HBr adsorbed on α-cristobalite SiO2(101) with a mixed termination of 2.4 trimethylsiloxy and 2.4 OH nm⁻², molecular adsorption, coverage 0.61 nm⁻² by r2SCAN+rVV10 (remark: one of several forms of this termination) -> net Bader charge of the adsorbate 0.00 e, shift in the local vacuum level above the surface upon adsorption 0.10 eV
Ru(0001) slab with a CO adsorbate layer, simulation cell of 1.02 nm² in the surface plane by rev-vdW-DF2 -> work function at an adsorbate density of 7.9 nm⁻² 6.34 eV, adsorbate Bader charge, averaged over the adlayer, at 7.9 adsorbates/nm² -0.21 e, work function at an adsorbate density of 9.8 nm⁻² 6.91 eV, adsorbate Bader charge, averaged over the adlayer, at 9.8 adsorbates/nm² -0.28 e, work function at an adsorbate density of 11.8 nm⁻² 7.05 eV, adsorbate Bader charge, averaged over the adlayer, at 11.8 adsorbates/nm² -0.26 e
WF6 on hydroxylated m-HfO2(-111) (2.3 terminal OH, 2.3 bridging OH, 2.3 H2O per nm²), molecular adsorption, coverage 0.76 nm⁻² by r2SCAN+rVV10 (remark: a bond of the surface opens) -> substrate deformation energy E_def,sub 2.13 eV, ΔE_def of the adsorbate 4.52 eV, E_int between the deformed adsorbate and surface -9.42 eV, E_ads,nl (nonlocal dispersion part of the adsorption energy) -0.60 eV
zinc-blende SiGe (F-43m), interstitial Fe, an ordered alloy, net spin 3 μB at charge +1 and 2 μB at charge 0 by HISS -> offset ΔQ of the potential energy curve minima for charge states +1 and 0 1.53 amu^½ Å, maximum displacement of any atom between the q = +1 and q = 0 geometries 0.12 angstrom
CHCHC adsorbed on the Rh(111) surface precovered with 4.0 × 10^14 CH3C/cm², simulation cell of 1.01 nm² in the surface plane by rev-vdW-DF2 -> nearest surface Rh distance from adsorbate C 1.94 angstrom, C–C bond length in the adsorbate 1.43 angstrom, d(C–H) in the adsorbate 1.10 angstrom
cubic SiC (F-43m, no. 216), C primary knock-on atom (PKA), [0.32 -0.48 1] recoil in a 184-atom cell at 0 K, 4-fold Si coordination, launched 26° from the vector to a bonded neighbour, initial line of flight passing 0.8 Å from the Si atom 1.7 Å ahead by r2SCAN molecular dynamics (remark: not checked against measurements) -> TDE for any surviving defect 37.4 eV, displacement threshold Td for generating any Frenkel pair 37.4 eV
surface step Ir(CH2CHCHCH2)* + O* → Ir* + CH2CHCHCH2O* on an Ir(211) surface by RPBE//rev-vdW-DF2 (remark: this method puts whole depositions too far uphill) -> ΔE_rxn (species adsorbed separately) 0.75 eV
clean GaAs (110), reaction As2(g) → As2* (adsorption of a growth species), 1.35 nm² slab cell by ωB97M-V//r2SCAN+rVV10 (remark: not checked against measurements) -> energy of the adsorbed system relative to the separated surface and adsorbate -0.84 eV
amorphous In-Ga-Zn oxide (In:Ga:Zn = 1:3:2), O atom (bonded to 2 Ga and 1 Zn; 3.02 Å from the defect) at an O vacancy (charge +2; the missing O was bonded to 2 Ga and 1 Zn; nearest metals Ga at 2.3 Å, Zn at 2.7 Å, Ga at 3.2 Å, Ga at 3.4 Å and Zn at 3.5 Å) by DFT (r2SCAN) (remark: not checked against measurements; a learned potential made the glass; without the cell's charged background, about 0.2 eV higher per unit of positive charge; with the core hole its sign may differ) -> O 1s binding energy shift without final-state effects, relative to the O average in the defect-free film 0.23 eV, ΔEB(O 1s, initial state) with respect to the same site in the defect-free cell 0.31 eV
the aqueous cleavage of the In-P bond of In(OH)2(H2O)-PH2 (a cluster model of InP) by OH⁻, 3 further explicit waters, etchant at 1 mol/L, hydrolysis by ωB97M-V/SMD//B3LYP-D4 (remark: this method missed its lab check; includes the metal's uptake of water; the metal may hold too few waters) -> electronic complexation energy (reactant complex minus separated reactants) -119.1 kJ/mol, electronic energy of the first transition state relative to the separated reactants (In-O forms and In-P breaks) 5.6 kJ/mol, electronic energy of the intermediate relative to the separated reactants (with the bond broken and no new group other than water on the metal) -4.9 kJ/mol, electronic energy ΔE of the second TS (transfer of H) measured from the separated reactants 3.9 kJ/mol, E_elec(PC) rel. to isolated reactants -69.6 kJ/mol
gaseous SiH3OO⁻, singlet, rearranged, anion of: silylperoxyl radical by ωB97X-D3(BJ) -> ZPE correction 0.807 eV, ω_min (harmonic) 202 cm⁻¹, highest ν_harm 2084 cm⁻¹
Hf2Si2O5N2 (amorphous), reaction Si-N + H2O → Si-OH + H-N of one molecule with one Si-N bond, arithmetic mean across 3 typical bonds by r2SCAN on r2SCAN+rVV10 geometries (remark: barely checked against measurements; a learned potential made the glass; probably about 0.2 eV too low, to judge by coupled cluster on molecules; the search is unsure in glasses with a metal; many such bonds gave no path; at some sites the attacked bond doesn't fully break; includes the molecule's move from another atom, where it may react more easily; at some sites a higher saddle may lie on the way) -> transition-state energy above the molecule's lowest state beside the bond 2.71 eV
H-terminated Si(111) (one H per surface Si atom), etch step (*Si)Ge(OH)3 + HF(g) → *SiH + GeF(OH)3(g) (HF breaking the last Ge-Si back bond), periodic slab with a lateral area of 1.15 nm² by r2SCAN+rVV10 (remark: this method missed its lab check on barriers) -> E_act (adsorbed reactants → TS) 1.96 eV, E(TS) − E(separated reactants) 1.34 eV, reverse activation energy relative to the adsorbed products 1.64 eV
a-InGaZnO4 at a low density of 4.75 g/cm³, O atom (bonded to 1 In, 1 Ga and 1 Zn; 3.39 Å from the defect) at an O vacancy holding one H (charge +1; as H on metal; the missing O was bonded to 2 Ga and 1 Zn; nearest metals Zn at 2.0 Å, Ga at 2.5 Å, Ga at 3.3 Å, In at 3.6 Å and In at 3.7 Å) by HSE06 on r2SCAN geometries (remark: such values missed their lab check; a learned potential made the glass; includes a lasting rearrangement of the glass) -> ¹⁷O quadrupolar coupling constant C_Q 5.96 MHz
amorphous phase of In-Ga-Zn-O with 3:2:1 cation stoichiometry, In atom (bonded to 6 O; 2.84 Å from the defect) at interstitial H (charge -1; as a hydroxyl; nearest metals Ga at 2.3 Å, Zn at 2.5 Å, Ga at 2.6 Å, In at 2.8 Å and In at 2.8 Å) by HSE06 on r2SCAN geometries (remark: such values missed their lab check, which had only other elements; a learned potential made the glass; metals trap two of the electrons, and in HSE06 such forms are almost never as stable as charge +1; includes a lasting rearrangement of the glass) -> C_Q (e²qQ/h) of ¹¹⁵In 268 MHz
BF2-OSi(OH)3 + OH⁻ reaction in water (B–O cleavage, borosilicate glass cluster model), associative attack at 1 molar etchant, with 3 more water molecules included explicitly by PBE0-D3(BJ)/SMD//B3LYP-D4 (remark: this method missed its lab check; rough, as its top isn't a saddle) -> largest free energy barrier at 25 °C measured from the reactants or any preceding minimum 91.3 kJ/mol, log10 of the Eyring rate constant per bond (s⁻¹) at 25 °C and 1 M etchant -3.2